Calculated properties

At the DFT-LDA level, monoclinic Pt₂VHfSe₈ [P2/m, #10] (spins ferromagnetic) shows a density of states within about 0.4 eV of the Fermi level of 0.442 states/eV per atom, a spin polarisation near the Fermi level of 42.07 % and a largest spin moment on one atom of 1.212 μB.
At the r2SCAN meta-GGA level, TaMoCo8Al2 [P3m1] shows a density of states within about 0.4 eV of the Fermi level of 0.945 states/eV per atom, a spin polarisation near the Fermi level of -40.33 % and a largest spin moment on one atom of 1.844 μB.